Computed values

When a surface Al atom (bonded to 2 Ni and Al, and to 2 F and Cl of the adsorbate; 1.5 Å above the adsorbate-free surface's top heavy atom) beside reacted ClF3 (split into Cl (on Al and Ni) and 3 × F (on Al)) on bare NiAl(110) surface (surface coverage 1.08 nm⁻²) is calculated with RPBE ΔSCF on r2SCAN+rVV10 geometries (remark: its lab check passed, but had no case like this; its calibration, in a metal, may not carry over; other products may be lower), the Fermi-referenced Al 2p3/2 XPS binding energy calibrated to a single measured peak is 73.62 eV. When the gas-phase reaction GaCl2(acac) → GaCl2 + acac (acac: acetylacetonato) is calculated with a collision-limit estimate on ωB97M-V//PBE0-D3(BJ) (remark: not checked against measurements), the upper bound on log10(k∞/s⁻¹) at 200 °C is -26.5, the upper bound on log10(k∞/s⁻¹) at 300 °C is -18.2 and the upper bound on log10(k∞/s⁻¹) at 400 °C is -12.4. When the gas-phase dissociation SiMe2(NH2)⁻ → SiMe2⁻ + NH2 is calculated with ωB97M-V//ωB97X-D3(BJ) (remark: not checked against measurements), the dissociation energy (T = 0 K) is 3.83 eV. When a pair of neutral Mg and Ga atoms in vacuum (lowest-energy electronic state found) is calculated with scalar-relativistic r2SCAN, the energy of the next electron configuration found above the lowest at 1.6 Å separation is 0.81 eV, the energy of the next electron configuration found above the lowest at 1.8 Å separation is 0.32 eV, the energy of the next electron configuration found above the lowest at 2 Å separation is 0.13 eV, the energy of the next electron configuration found above the lowest at 2.2 Å separation is 0.53 eV, the energy of the next electron configuration found above the lowest at 2.4 Å separation is 0.86 eV and the energy of the next electron configuration found above the lowest at 2.6 Å separation is 0.60 eV. We ran DD-PBE0 on an O vacancy in amorphous In-Ga oxide (In:Ga = 2:1) (180-atom sample no. 7, Fermi level at the conduction band minimum, against ½O2) (remark: a learned potential made the glass; not checked against measurements) and found that its formation energy E^f[X^q] of the lowest-energy site, q = +2 is 2.05 eV and its formation energy E^f[X^q] of the lowest-energy site, q = 0 is 2.50 eV. When the band of the Si-O stretch of OH bonded to Si (mixed with the motion of the slab's own bonds; one mode per cell) at the reacting site before the step O-H* + SiMe3(OEt) → O-SiMe3* + EtOH on amorphous SiO2 surface model (OH coverage = 4.1 nm⁻²) (A_cell = 1.5 nm²) is calculated with PBEsol (remark: one small patch, and a learned potential made the glass), the avg. bond length (stretching bonds) is 1.646 angstrom. When Pt on Si's site in diamond cubic Si (space group Fd-3m) (in the growth that favours it most, with chemical potentials relative to the elements of -1.38 eV for Pt and 0 eV for Si) is calculated with r2SCAN with HSE06 band edges (remark: not converged with the cell's size; not checked against measurements), the formation energy in the 0 charge state with the Fermi level at the valence band maximum is 1.77 eV and the formation energy with the Fermi level at midgap is 1.77 eV. We ran scalar-relativistic r2SCAN on a pair of neutral Ag and Pb atoms in vacuum (positive sign corresponds to δ+ on Pb, lowest electronic state obtained) and found that its dipole moment at a separation of 0.9 Å is 1.52 D, its dipole moment at a separation of 1 Å is -0.04 D, its dipole moment at a separation of 1.1 Å is 1.77 D, its dipole moment at a separation of 1.2 Å is 0.44 D, its dipole moment at a separation of 1.3 Å is 0.64 D and its dipole moment at a separation of 1.4 Å is 0.48 D. When a Si DB backed by three Si atoms near the Si(001)/HfO2 interface (0.6 Å into the Si from interface 1, the upper (001) face of Si against HfO2, Fermi level at the VBM of Si, against H2 molecules) is calculated with r2SCAN (remark: one site in one model; a nearby site is lower; a lower state of another sort isn't counted; not checked against measurements), the formation energy relative to the H-passivated site (q = +1) is 1.16 eV. We ran RPBE on r2SCAN+rVV10 geometries on the Pd(001)/P4mm-BaTiO3(001)/Pd(001) junction in short circuit (17 cation planes thick, ending in TiO2, fcc Pd strained to fit the film, abrupt single-domain model) (remark: the same calculation in HSE06 missed its lab check; carriers spilled into the film in r2SCAN+rVV10, so barriers and fields reflect a pinned band edge, not the interface) and found that its φBn at the interface where P points from the electrode into the film is 0.33 eV, its electron injection barrier at the electrode to which the polarization points is -0.25 eV, its p-type Schottky barrier with polarisation pointing away from the interface is 1.56 eV and its hole SBH at the interface on the head side of the polarization vector is 2.14 eV. When gaseous CH2Br (name: bromomethyl radical) is calculated with PBE0-D3(BJ)//ωB97X-D3(BJ), the adiabatic ionization potential is 8.72 eV. We ran HSE06-D3(BJ)//r2SCAN+rVV10 on the etch reaction 1/2 Ga2O3(s) + 3 HCl(g) + 2 PMe3(g) → GaCl3(PMe3)2(g) + 1.5 H2O(g) of Ga2O3(s) (space group C2/m) (remark: only r2SCAN+rVV10 has a lab check's verdict) and found that its net reaction energy per atom removed is -2.56 eV. When an O atom (bonded to 3 In at 2.05 to 2.10 Å) in melt-quenched amorphous InGaZnO4 (quench rate 270 K/ps) (melt-quench model no. 1, without defects) is calculated with r2SCAN with semicore states (remark: such values missed their lab check; a learned potential made the glass), the ¹⁷O C_Q is 4.13 MHz. We ran a collision-limit estimate on ωB97M-V//PBE0-D3(BJ) on the gas-phase reaction [GaCl2(NMe2)]2 → 2 GaCl2(NMe2) (remark: not checked against measurements) and found that its upper bound on log10(k∞/s⁻¹) at 200 °C is -5.6, its upper bound on log10(k∞/s⁻¹) at 300 °C is -1.0 and its upper bound on log10(k∞/s⁻¹) at 400 °C is 2.1. We ran optB88-vdW//rev-vdW-DF2 on BBr2 adsorbed on Mo(321) (remark: the same calculation in rev-vdW-DF2 missed its lab check; some starts fell apart, so it may be short-lived) and found that its formation energy E_f with respect to gaseous HBr, BH3 and H2 is -3.44 eV. When calcium-doped wurtzite Zn0.67Mg0.33O (4.17% of cation sites) (stress-free, Zn30Mg16Ca2O48 SQS supercell, one configuration) is calculated with HSE06 (remark: this method missed its lab check), the theoretical band-gap energy (counting any defect levels) is 3.38 eV. We ran transition-state theory on rev-vdW-DF2//r2SCAN+rVV10 on tricarbonyl(trimethylenemethane)ruthenium adsorbed on a full inhibitor layer of bis(dimethylamino)dimethylsilane (bound by SiMe2(NMe2)2 + H* → SiC4H12N* + C2H7N; 2.0 per nm²), less one molecule per cell, on β-Si3N4(0001) with 6.0 OH and 6.0 NH per nm² (1.50 nm² cell, gas at 10 Pa) (remark: not checked against measurements; the slab has a lower form; with estimated vibrations) and found that its log10(θ) at adsorption-desorption equilibrium for the intact molecule, 250 °C, reactions ignored is -8.3. We ran LAK on r2SCAN geometries on a Zn atom (neighbours O at 1.92, 2.02, 2.05 and 2.43 Å; H at 1.70 Å; nearest metal Ga at 3.13 Å; 1.7 Å from the defect) at interstitial H (charge 0; as H on metal; nearest metals Zn at 1.7 Å, Ga at 2.5 Å, Ga at 2.8 Å, Ga at 2.9 Å and In at 2.9 Å) in non-crystalline In–Ga–Zn oxide with [In]:[Ga]:[Zn] = 1:2:1 (remark: a learned potential made the glass; the isotropic part lacks core polarization; this form is never the stable one in HSE06) and found that its isotropic HFCC of ⁶⁷Zn is 18.5 MHz, its ⁶⁷Zn hyperfine tensor eigenvalue closest to zero is 5.2 MHz, its intermediate-magnitude ⁶⁷Zn A-tensor principal component is 6.0 MHz and its largest-magnitude principal value of the ⁶⁷Zn hyperfine tensor is 44.2 MHz. When the gas-phase reaction Zr(CH3O)(MeCp)2(CH3) → Zr(cyclo[C(CH2)CHCHCHCH])(MeCp)(CH3) + CH3OH is calculated with RPBE//PBE0-D3(BJ) (remark: not checked against measurements), the heat of reaction, ΔH, at 298 K is 180.1 kJ mol⁻¹. When the SiH adsorbate layer on the Si termination of hexagonal MoSi2(10-11) (lateral cell area: 1.07 nm²) is calculated with optB88-vdW//rev-vdW-DF2 (remark: not checked against measurements), the mean reaction energy per adsorbate for forming the adlayer from SiH4(g) and H2(g), at 0.9 nm⁻² is -0.71 eV, the mean reaction energy per adsorbate for forming the adlayer from SiH4(g) and H2(g), at 3.7 nm⁻² is -0.61 eV, the mean reaction energy per adsorbate for forming the adlayer from SiH4(g) and H2(g), at 5.6 nm⁻² is -0.44 eV, the mean reaction energy per adsorbate for forming the adlayer from SiH4(g) and H2(g), at 7.5 nm⁻² is -0.40 eV, the mean reaction energy per adsorbate for forming the adlayer from SiH4(g) and H2(g), at 9.4 nm⁻² is -0.29 eV and the mean reaction energy per adsorbate for forming the adlayer from SiH4(g) and H2(g), at 11.2 nm⁻² is -0.20 eV. We ran harmonic transition-state theory on rev-vdW-DF2 on the bond-breaking step that turns adsorbed CH3CH(CH2)NC(CH3)NCH(CH3)CH3 into adsorbed CH3CH(CH)NC(CH3)NCH(CH3)CH3 plus hydrogen adatom on Al/Co-terminated CoAl(110) (remark: this method missed its lab check on barriers; the program warned about an electronic state) and found that its log10 kf(200 °C) in s⁻¹ is 10.3, its log10 kf(300 °C) in s⁻¹ is 10.9, its log10 kf(400 °C) in s⁻¹ is 11.3 and its log10 of the backward rate constant in site⁻¹ s⁻¹ at 300 °C and unit coverages is 7.9. We ran ωB97M-V//ωB97X-D3(BJ) on electron-impact cracking of AlOF gas to AlF⁺ + O + 2e⁻ (remark: not checked against measurements) and found that its reaction threshold energy from thermochemistry at 0 K is 13.73 eV. When N interstitial in a stack of monoclinic HfO2(001) between two TiN(111) electrodes (1.4 angstrom from the electrode's outer atomic plane at interface no. 1, 6.3×10¹³ per square centimetre) is calculated with PBEsol (remark: one site in one model), the electrons donated by the defect to the electrode (Bader) is -0.70 and the net Bader charge of the N atom is -1.75 e. We ran harmonic transition-state theory on optB88-vdW//rev-vdW-DF2 on hydrogen abstraction from H2O* by acac*, yielding OH* and Hacac*, on Co(0001) (Hacac: acetylacetone (enol), acac: acetylacetonate) (remark: the same calculation in rev-vdW-DF2 missed its lab check on barriers) and found that its lg(kf/s⁻¹) at 200 °C, site-normalised, unit coverages is 9.8, its lg(kf/s⁻¹) at 300 °C, site-normalised, unit coverages is 10.1, its lg(kf/s⁻¹) at 400 °C, site-normalised, unit coverages is 10.3 and its log10 of the backward rate constant in site⁻¹ s⁻¹ at 300 °C and unit coverages is 11.5. When a substitutional cobalt impurity at the aluminum site in alpha-aluminum oxide (space group R-3c, rhombohedral) (defect conc. 1E20/cm3, q = -1, 3 unpaired e⁻, directional avg., excl. free-carrier scattering) is calculated with r2SCAN + T-matrix and Boltzmann transport (remark: this method missed its lab check on dopants that give free carriers; the defect's scattering is probably a little low; leaves out scattering by the defect's spin or reorientation), the lattice thermal conductivity κL at room temperature for a boundary mean free path of 20 nm is 11.6 W m⁻¹ K⁻¹, the lattice thermal conductivity κL at room temperature for a boundary mean free path of 100 nm is 18.6 W m⁻¹ K⁻¹ and the lattice thermal conductivity κL at room temperature for a boundary mean free path of 1000 nm is 27.3 W m⁻¹ K⁻¹. When the reaction OH* + BuSH → SBu* + H2O (BuSH = butanethiol) on amorphous RuO2 film on Ru(0001) bearing 3.8 OH/nm² (model of the native oxide on Ru) (slab cell with a surface area of 1.57 nm²) is calculated with rev-vdW-DF2//r2SCAN+rVV10 (remark: not checked against measurements; its electronic state is in doubt; one patch of a glass that a learned potential made; other bonds change too), the reaction energy including product desorption, relative to the separated reactants is -0.72 eV and the gaseous product desorption energy is 1.03 eV. When the aqueous cleavage of the Al-O bond of [Al(OH)3-OSi(OH)3]⁻ (a cluster model of a silicate of Al) by H2O2 (keeping its O-O bond) (microsolvated by 3 extra waters, 1 mol/L etchant, metal binds the entering ligand first) is calculated with B3LYP-D4/C-PCM (remark: this method missed its lab check; the metal has fewer neighbors than in many solids, so may react far more easily than its film; the metal may hold too few waters; ωB97M-V's barriers on metals are below measured ones; forms with a further bridge, which can be much lower, were left out), the Gibbs energy change at 25 °C on going from the structure at the foot of the ωB97M-V barrier to the one at its top is 78.0 kJ mol⁻¹. When the reaction C6H6N* + H2O → aniline + OH* at a full inhibitor layer of aniline (bound by aniline + OH* → C6H6N* + H2O; 4.2 per nm²) on Cu2O(100) with 5.6 bridging OH per nm² (a model of copper's native oxide) (1.43 nm² cell) is calculated with rev-vdW-DF2//r2SCAN+rVV10 (remark: r2SCAN+rVV10 missed its lab check on layers' densities and losses; the gaseous product is hardly bound there), the reaction energy from the separated reactants to the adsorbed products is 0.81 eV. We ran HSE06 on a dangling bond on nitrogen bridging two silicon atoms, with fluorine introduced, near the interface of a Si3N4 film on (001)-oriented Si (z = 0.6 Å into amorphous Si3N4, with z = 0 at interface 2) (remark: one site in one model; the site was built around H, so may be tight; a lower structure may be missing; not checked against measurements) and found that its binding energy (positive if bound) relative to interstitial F 4.5 Å into the amorphous Si3N4 (Fermi level at the VBM of Si) is -1.74 eV, its binding energy (positive if bound) relative to interstitial F 4.5 Å into the amorphous Si3N4 (Fermi level at mid-gap of Si) is -2.87 eV and its binding energy (positive if bound) relative to interstitial F 4.5 Å into the amorphous Si3N4 (Fermi level at the CBM of Si) is -4.00 eV. We ran DD-PBE0 on HSE06 geometries on a substitutional molybdenum impurity at the hafnium site in monoclinic hafnia (charge -3, spin 1/2, about C1 symmetry, nucleus: Mo with 5 O at 2.04 to 2.27 Å and 1 Hf at 2.74 Å, part of the defect and with the most spin) (remark: not checked against measurements; this charge is never the stable one) and found that its ⁹⁵Mo nuclear quadrupole coupling constant is -4.11 MHz. We ran LDA + Landauer transport on the Mn-decorated (11-22)[1-100] symmetric tilt grain boundary in hcp Ru (Ru-site substitution, solute areal density 4.23 nm⁻²) (remark: the same calculation in r2SCAN missed its lab check on pure metals' clean boundaries; the functionals differ widely on the added resistance; what a magnetic solute adds depends strongly on the functional; may not be converged) and found that its change in specific resistance relative to the clean grain boundary is 0.088 fΩ m², its area-specific resistance is 0.478 fΩ m², its mean electron reflection probability is 44.5 % and its Landauer conductance per unit area is 0.9309 ×10¹⁵ S/m². When monoclinic Hf0.5Zr0.5O2, space group P21/c, with Si substituted on 6.25% of the cation sublattice (stress-free, Hf15Zr15Si2O64 SQS supercell, one configuration) is calculated with r2SCAN+rVV10, the monoclinic angle is 99.5 deg and the crystal volume per cation-sublattice site is 34.53 Å³.